First-principles data

Within PBE+D3, CdZnS2 in P-4m2 (-4.5% [100] uniaxial strain) (remark: without LO-TO splitting) is found to have a highest Γ-point phonon frequency of 318 1/cm.
Within DFT-PBE, Sr2H3I in P-3m1 (+1% [1-100] uniaxial strain) is found to have a lowest zone-centre optic mode frequency (negative when imaginary) of 65.86 1/cm, an average electronic part of the relative permittivity of 4.535 and a long-wavelength index of refraction (isotropic average) of 2.129.
Within DFT-PBEsol, BeZnTe2 in P3m1 (remark: without LO-TO splitting) is found to have a highest Γ-point phonon frequency of 462 1/cm.
Within DFT (LDA), CoNiSnSi in P4mm (remark: doubtful) is found to have a c of 5.150 Å.
Within vdW-DF-C09, a 2D form of Zr3SnS8 is found to have a workfunction of 6.42 eV.
Within PET-OMat-S (machine-learned potential), CoSi2 in I4/mmm is found to have a ΔEf of -0.11 eV atom⁻¹. In experiments on CoSi2 (Fm-3m), the formation enthalpy is -24.6 kcal/mol (298 K).
Within PBE+SOC, cubic rubidium tin iodide is found to have a bulk modulus K of 15 GPa.
HfTa2W2C5 in Imm2 was studied in DFT (r2SCAN), where its unit-cell edge length a equals 3.148 Å, its cell length b equals 4.459 Å, its c equals 15.74 Å, its crystallographic density Dx equals 14.56 g/cc and its mean distance to the closest neighbouring atom equals 2.209 Å.
YP2 in P6/mmm was studied in DFT (LDA), where its N(E) within ~0.2 eV of EF equals 0.396 states/eV per atom and its Fermi-surface average of vF equals 9.120 10⁵ m/s.
YScGaN3 in P3m1 (lattice fixed to that of YScInN3) was studied in DFT (r2SCAN), where its mean distance to the closest neighbouring atom equals 2.318 Å and its average Ga-site bond length (6 nearest neighbors) equals 2.283 Å.
Within SCAN, simple cubic germanium in Pm-3m is found to have a N(E) within ~0.2 eV of EF of 0.448 states/eV per atom and a Fermi-surface average of vF of 14.91 10⁵ m/s.
BaAl2PbO6 in P4/mmm was studied in RPBE (remark: doubtful: it includes the strain energy of another functional's geometry), where its ΔEf equals -1.86 eV atom⁻¹.
Within DFT (r2SCAN), KLiNb2O6 in R3m (ε_biax = +1.6% in the (0001) plane, all other strains zero) is found to have a me* of 1.84 m_e.
cubic perovskite lithium barium hydride was studied in SevenNet-0 (machine-learned potential), where its lowest zone-centre optic mode frequency (negative when imaginary) equals 238.7 1/cm.
Within PW91, a 2D form of ZrTiSe2Te2 (biaxial in-plane strain ε = +3%) is found to have a workfunction of 4.98 eV.
zinc metasilicate (ZnSiO3) in C2/m (-1.5% [010] uniaxial strain) was studied in PW91, where its strain energy equals 2.063 meV atom⁻¹ and its uniaxial normal stress (compression negative) equals -4.761 GPa.